DFT results

At the optB88-vdW//rev-vdW-DF2 level, the reaction Ir(EtCp)(cod)* → Ir(cod)* + (EtCp)* on Ir(111) precovered with 3.7 CO per nm² (1.61 nm² cell, cod: 1,5-cyclooctadiene) (remark: the same calculation in rev-vdW-DF2 missed its lab check on clean surfaces' barriers; the barrier may be too high, as the path starts above the reactants' lowest state; DFT didn't follow the whole path; it binds differently on the clean surface; the clean surface's value is doubtful) shows a coverage-induced shift of the transition-state energy from its clean-surface value, both relative to the gas phase of 0.07 eV.

According to rev-vdW-DF2, the reaction Rh(hfac)(CO)2* → Rh(CF3C(O)CC(CF3)O)(CO)2* + H* on Rh(211) precovered with 10.1 H per nm² (1.78 nm² cell, hfac: hexafluoroacetylacetonate) (remark: this method missed its lab check on clean surfaces' barriers; the barrier may be far too high, as the path may not begin at the reactant's lowest pose; it binds differently on the clean surface) has a coverage-induced shift of the transition-state energy from its clean-surface value, both relative to the gas phase of 0.89 eV.

According to RPBE//rev-vdW-DF2, the elementary step BH₃* → BH₂* + H* on the Ru(0001) surface precovered by 3.1 Me-amd nm⁻² (1.59 nm² cell, Me-amd: N,N'-dimethylacetamidinate) (remark: the clean surface's cell may differ in width) has a coverage-induced shift of the transition-state energy from its clean-surface value, both relative to the gas phase of 0.49 eV.

At the optB88-vdW//rev-vdW-DF2 level, the reaction MoHCp(CO)3* → MoH(cyclo[CCHCHCHCH])(CO)3* + H* on Mo(110) precovered with 9.1 CO per nm² (in-plane cell area 1.75 nm²) (remark: the same calculation in rev-vdW-DF2 missed its lab check on clean surfaces' barriers; the barrier may be too high, as the path starts above the reactants' lowest state; a lower path, on which other bonds change too, may exist; it binds differently on the clean surface) shows a coverage-induced shift of the transition-state energy from its clean-surface value, both relative to the gas phase of 2.40 eV.

At the rev-vdW-DF2 level, SiHCl₃* → SiCl₃* + H* on C-precovered, Si-terminated Mo₃Si(110) (8.9 C/nm²) (in-plane cell area 1.35 nm²) (remark: this method missed its lab check on clean surfaces' barriers; the surface itself rearranges; may include a further rebuilding of the surface; it binds differently on the clean surface; the clean surface's value is doubtful) shows a coverage-induced shift of the transition-state energy from its clean-surface value, both relative to the gas phase of 0.62 eV.